With DFT (PBE), we obtain for hexagonal VSi2 (uniaxial [11-20] strain of -2.4%) a density of states within about 0.2 eV of the Fermi energy of 0.592 states/eV per atom, an E_strain of 8.912 meV per atom and a σ_uniaxial (tensile > 0) of -9.337 GPa.